Simulation summary

We ran r2SCAN on Sb solute at the Σ3 (111)[11̄0] STGB in fcc Cu (one solute atom per 0.66 nm²) (remark: not checked against measurements) and found that its FS segregation energy with the solute in its most stable site on either fracture surface, substitutional site in bulk Cu as zero (negative = bound) is -1.97 eV.